Calculated properties

crystal; space group; system; functional; remark; surface energy γ [J/m^2]
Pb6Y2HfSn2Te13; P-1; (10-1) surface; r2SCAN+rVV10; -; 0.4
SrTi₁₅C₁₂O₆; P-31m, no. 162; (0001) surface; r2SCAN; -; 0.9
LaNb₃O₉; C2/m, no. 12; (11-1) surface; r2SCAN; -; 1.0
LiZn₂InS₄; I-4, no. 82; (100) surface; r2SCAN+rVV10; -; 1.1
PbIn₁₆Se₇S₁₆; C2, no. 5; (100) surface; r2SCAN; -; 0.3
La₁₂W₄O₂₅Cl₁₀; P1, no. 1; (100) surface; r2SCAN+rVV10; -; 0.7
GeAs; P-3m1, no. 164; (0001) surface; r2SCAN; -; 0.2
As₂P₂S₇; P2₁/c, no. 14; (100) surface; r2SCAN+rVV10; -; 0.1
TlCu₃Al₄O₁₂; Im-3, no. 204; (310) surface; r2SCAN; may be polar; 1.6
Hg₃Cd₈MoTe₈Se₄; Cm, no. 8; (001) surface; r2SCAN+rVV10; -; 0.4
AgPbZn₂(AsO₄)₃; C2/c, no. 15; (110) surface; r2SCAN; -; 0.6
RhTe; P2₁/c, no. 14; (100) surface; r2SCAN+rVV10; -; 0.7
LiSr₁₅(O₂)₁₆; C2, no. 5; (10-1) surface; r2SCAN; -; 0.5
MgTiVO₄; P4₁22, no. 91; (110) surface; r2SCAN+U; -; 1.3
Ta₃B₂C₂; R-3m, no. 166; (0001) surface; r2SCAN; -; 2.8
HoCoSi; Pnma, no. 62; (101) surface; r2SCAN; -; 1.3